First-principles data

At the hybrid DFT (HSE06) level, Sn substituting for Bi in K4Na2AsBi (P-6m2) (1 in 4) (remark: doubtful: it includes the strain energy of another functional's geometry) shows a ΔE_sub of 1.62 eV. At the DFT (r2SCAN) level, Cr(Cu) in CuO (P42/mmc) (1 in 16) shows a ΔE_sub of -3.90 eV. At the BLYP level, Si(In) in Mg2Ni3In3 (P63/mcm) (1 in 12) (remark: doubtful: it includes the strain energy of another functional's geometry) shows a ΔE_sub of -0.36 eV. At the DFT-PBEsol level, Na(K) in K3Ir2O6 (R-3) (1 in 12) shows a ΔE_sub of 0.37 eV. According to DFT (r2SCAN), Hf(Ta) (14-fold site) in Ta5Al3 (Fmmm) (1 in 20) has a ΔE_sub of 0.25 eV. According to DFT (r2SCAN), Ga(Mo) (site 2 of 2) in Mo3VSe8 (P-6m2) (1 in 9) (remark: doubtful: it includes the strain energy of another functional's geometry) has a ΔE_sub of 3.89 eV. At the PET-OMAD-S (machine-learned potential) level, Al(Sn) in Sn3PtS7Te (R3m) (1 in 6) shows a ΔE_sub of -0.96 eV. According to r2SCAN+D3(BJ)-ATM, Ti(Zn) (site 2 of 2) in α-Zn3V2O8 (1 in 6) has a ΔE_sub of -2.95 eV. According to rVV10, Re(Mo) (site 4 of 4) in Mo4S7Te (P3m1) (1 in 12) has a ΔE_sub of 1.25 eV. According to r2SCAN+rVV10, Ir(Co) in TaNbCo (Fmmm) (1 in 12) has a ΔE_sub of -0.86 eV. At the r2SCAN+SOC level, Ga(Zn) in TiCu4ZnAl2 (P4/mmm) (1 in 4) shows a ΔE_sub of 0.18 eV. According to DFT-PBEsol, Mg(Bi) in Bi2Si3O9 (P63/m) (1 in 4) has a ΔE_sub of -0.35 eV.